Simulation summary

optB88-vdW run on gamma-CuBr [F-43m], Ni substituting for Cu, 1 in 16 finished: net spin moment of the cell = 1 μB, largest spin moment on one atom = 0.791 μB
PBE0@PBE run on monoclinic BaNCSCl(010) surface [#11], 4.6 Å slab finished: calculated smallest direct gap = 6.083 eV
DFT (PBE) run on rhombohedral ordered AlAs0.5Sb0.5(11-20) surface [#160], 12.7 Å slab finished: mean distance to the nearest neighbour = 2.526 Å, distance between the film's outermost nuclei = 11.52 Å, shortest distance between two atoms = 2.451 Å
HSE03 run on trirutile-type lithium hexafluorotitanate, neutral F vacancy (VF) (site 1 of 2), 36-atom simulation cell finished: calculated widest gap near the Fermi level = 5.393 eV, calculated gap between filled and empty levels = 0.098 eV, net spin moment of the cell = 1 μB, largest spin moment on one atom = 0.645 μB
DFT (PBE) run on cubic NiFeBeSi(110) surface [#216], 7.6 Å slab (remark: doubtful: it includes the strain energy of another functional's geometry) finished: surface energy = 2.34 J/m2
DFT (PBE) run on orthorhombic HfO2 (hafnia) [#29], (010) surface plane, 5.0 Å slab finished: mean distance to the nearest neighbour = 1.998 Å, distance between the film's outermost nuclei = 4.190 Å, shortest distance between two atoms = 1.951 Å
DFT (PBE) run on D022 zirconium trialuminide(100) surface, 7.9 Å slab finished: mean distance to the nearest neighbour = 2.781 Å, distance between the film's outermost nuclei = 6.030 Å, shortest distance between two atoms = 2.760 Å
SCAN run on rhombohedral MoW6Ta [#166], neutral Mo vacancy (VMo), pure-element reservoirs, 32-atom supercell (remark: doubtful: it includes the strain energy of another functional's geometry) finished: formation energy = 4.49 eV
DFT-LDA run on CuCrS2 [R3m], neutral S-on-Cu antisite, 28-atom cell, from the pure elements (remark: doubtful: it includes the strain energy of another functional's geometry) finished: formation energy = 1.26 eV
DFT (PBEsol) run on rhombohedral Ga2CO(11-20) surface [#160], 8.2 Å slab finished: electron affinity = 4.94 eV
DFT (PBE) run on karrooite (magnesium dititanate) [#63], (001) surface plane, 15.2 Å slab finished: ionization potential = 6.11 eV
HSE06@PBE run on hexagonal MoSeTe [#186] finished: calculated band gap = 1.04 eV
DFT (PBEsol) run on monoclinic ordered In0.4Ga0.6As(100) surface [#5], 13.8 Å slab finished: ionization potential = 4.72 eV
DFT (PBEsol) run on Zr2Si [I4/mcm], (100) surface, 13.1 Å film finished: density of states within about 0.2 eV of the Fermi level = 0.722 states/eV per atom
DFT-LDA run on tetragonal NbTaNa2O6 [#123] finished: energy of mixing from NaTaO3 and NaNbO3 in the Pm-3m structure = 0.247 meV/atom
HSE06 hybrid DFT run on rhombohedral GeSb2Se4 [#160], atomically thin sheet, layer number N = 1 (remark: doubtful) finished: electron affinity = 4.69 eV
AM05 run on tetragonal MgCrO4 (magnesium chromate) [#141], (110) surface plane, 7.0 Å slab (remark: doubtful) finished: electron affinity = 5.44 eV
DFT (PBE) run on α-NaVO3 [C2/c], (001) surface, 8.3 Å film (remark: doubtful: it includes the strain energy of another functional's geometry) finished: surface energy = 0.41 J/m2
DFT (PBEsol) run on tetragonal NiRhAs(100) surface [#129], 8.9 Å slab finished: surface energy = 1.77 J/m2
HSE06@PBE run on MgZnSe2 [P-4m2] finished: calculated band gap = 2.82 eV
DFT (PBEsol) run on monoclinic TaAs2 (tantalum diarsenide) [#12], (100) surface plane, 16.2 Å slab finished: work function = 4.82 eV
rVV10 run on orthorhombic CrSBr (chromium sulfur bromide) [#59], atomically thin sheet, 2 ML finished: electron affinity = 5.46 eV
HSE06@PBE run on monoclinic ZrHf3SSe7 [#8], atomically thin sheet, 2 ML finished: calculated band gap = 1.20 eV
PET-OMAD-S (machine-learned potential) run on tetragonal BaClBr(100) surface [#129], 4.9 Å slab finished: surface energy = 0.14 J/m2